Computed values

Crystal	Space group	System	Theory	Remark	Result	experiment
cubic CsRbZrCl6	#216	neutral Li interstitial defect, 36-atom simulation cell, with respect to the elemental phases	DFT (PBE)	-	formation energy -0.51 eV	-
Ge3Si5	Pm	neutral Si interstitial, 32-atom cell, Ge-rich	r2SCAN meta-GGA	doubtful: it includes the strain energy of another functional's geometry	formation energy 4.09 eV	-
LiBSe2	P3m1	(11-20) surface, 8.8 Å film	DFT (PBE)	-	ionization potential 4.40 eV	-
L10 NiFe	-	(110)-oriented surface, slab thickness = 7.1 Å	DFT (PBE)	-	surface energy 2.36 J/m²	-
rhombohedral Li2TaNbS6	#146	-	AM05	-	formation energy -1.11 eV per atom	-
orthorhombic RbAlHf2S5O	#38	-	DFT (PBE)	-	mean distance from S to its nearest neighbour 2.380 Å	-
trigonal GeSSe	#156	sheet, layer count 1	r2SCAN+D3(BJ)	doubtful	electron affinity 5.87 eV	-
omega-titanium	-	(10-10)-oriented surface, slab thickness = 9.0 Å	DFT-LDA	-	surface energy 2.39 J/m²	Ti (phase not stated): mean surface energy 1.7 J/m² (high temperature, printed temperature unit doubtful)
monoclinic Ni3Ga4	#12	(001)-oriented surface, slab thickness = 13.7 Å	SevenNet-0 (machine-learned potential)	-	surface energy 1.08 J/m²	-
CoRuCu2Al8	I4/mmm	-	PW91	-	density of states within about 0.4 eV of the Fermi level 0.508 states/eV per atom	-
MnPdNi6	P4/mmm	-	SCAN	-	density of states within about 0.4 eV of the Fermi level 0.883 states/eV per atom; spin polarisation near the Fermi level -57.53 %; largest spin moment on one atom 3.592 μB	-
TaNbS4	P-3m1	-	PBE+D3(BJ)	-	lattice constant a 3.324 Å; lattice constant c 23.05 Å	-
rhombohedral Cd2ZrTiO6	#146	-	MACE-MPA-0 (machine-learned potential)	-	transverse speed of sound in a polycrystal 2.543 km/s; elastic Debye temperature 358.2 K	-
Ca2AgSi	-	(010) film, film thickness ~8 Å, plane indexed on the ordered lattice, Cd replacing the outermost Ag atoms	DFT-LDA	-	calculated band gap 0.00 eV	-
monoclinic W2Mo5	#12	(100)-oriented surface, slab thickness = 9.4 Å	PET-OMAD-S (machine-learned potential)	-	surface energy 3.52 J/m²	-
trigonal TiSnS2Se2	#156	-	r2SCAN meta-GGA	-	density of states within about 0.4 eV of the Fermi level 0.111 states/eV per atom	-